Simulation summary

At the PBEsol level, Sb impurity in Ag at 201 °C and +1 GPa (remark: positive pressure is hydrostatic tension) shows a solute–vacancy binding energy of 0.217 eV, a barrier height of the exchange jump of 0.499 eV and a ΔV<sub>rel</sub>(solute) of 6.74 Å³. According to LDA, solute Sb in host Cu (T = 355 °C) has a solute–vacancy binding energy of 0.597 eV, a barrier height of the exchange jump of 0.490 eV, an E<sub>a</sub> for solute diffusion of 1.66 eV and a log10 of the solute diffusion coefficient in cm²/s of -15.37.